Task: estimate the rev-vdW-DF2 result for the iridium (111) surface with adsorbed CH3 (1.03 nm² surface supercell).
Answer: work function (7.8 per nm²) 4.86 eV, mean Bader charge per adsorbate (7.8 per nm²) -0.14 e, work function (8.7 per nm²) 4.75 eV, mean Bader charge per adsorbate (8.7 per nm²) -0.15 e, work function (9.7 per nm²) 4.73 eV and mean Bader charge per adsorbate (9.7 per nm²) -0.14 e